Computed values

At the DFT (PBEsol) level, SrPdSb (P-6m2) shows a DOS within ~0.2 eV of E<sub>F</sub> of 0.510 states/eV per atom, an average v<sub>F</sub> of 5.864 10⁵ m/s, an isotropically averaged Drude plasma energy of 4.637 eV, an in-plane Drude plasma frequency of 5.158 eV, a bare c-axis plasma frequency ω<sub>p</sub>,c of 3.360 eV and a directionally averaged resistivity–mean free path product of 15.70 10⁻¹⁶ Ω m².
According to DFT (LDA), Ti3Co2Ag3 (P-62m) (remark: doubtful: it includes the strain energy of another functional's geometry) has a ΔE<sub>f</sub> of -0.20 eV/atom.